Calculated properties

| Formula | System | Method | Remark | Final-state energy with products adsorbed, relative to reactants at infinite separation [eV] |
|---|---|---|---|---|
| bare molybdenum(110) | reaction MoCp2H2 → C10H11Mo* + H* (by C-H scission; MoCp2H2 = bis(cyclopentadienyl)dihydridomolybdenum) at a full inhibitor layer of acetylacetone (enol) (bound by Hacac → C5H7O2* + ½ H2; 3.3 per nm²), 1.54 nm² cell | rev-vdW-DF2//r2SCAN+rVV10 | not checked against measurements; a product has no bond to the surface, and might desorb | 1.42 |